DFT results

| formula | space group | system | method | remark | result |
|---|---|---|---|---|---|
| tetragonal VNiGa | I4mm, No. 107 | - | GGA-PBEsol | - | energy of formation -0.30 eV/atom |
| monoclinic TiVSi2 | P2/m, No. 10 | - | PET-OMAD-S (machine-learned potential) | without LO-TO splitting | top optical phonon 396 cm-1 |
| AgTaW2Mo4 | P4/mmm | - | r²SCAN | - | energy of formation 0.23 eV/atom |
| hexagonal TaAu2 | P6/mmm, No. 191 | - | HSE | - | elastic constant C13 102.5 GPa; elastic constant C33 440.3 GPa; elastic constant C44 37.96 GPa; Poisson's ratio (Hill average) 0.348; longitudinal speed of sound in a polycrystal 4.010 km/s; transverse speed of sound in a polycrystal 1.936 km/s |
| rhombohedral In5As2Sb3 | R3m, No. 160 | ε_biax = -0.75% in the (11-20) plane | GGA-PBEsol | - | lowest optical phonon at the zone centre (negative if imaginary) 24.78 cm⁻¹ |
| monoclinic ScInW2N6 | Pm, No. 6 | - | GGA-PBEsol | - | longitudinal speed of sound in a polycrystal 4.854 km/s; transverse speed of sound in a polycrystal 2.498 km/s; elastic Debye temperature 345.2 K |
| hexagonal HfZrAl | P6_3/mmc, No. 194 | - | GGA-PBEsol | - | bulk modulus 114 GPa |
| ZrTi3Ta4Si4 | Amm2 | - | r²SCAN | - | volume 17.0 Å³/atom |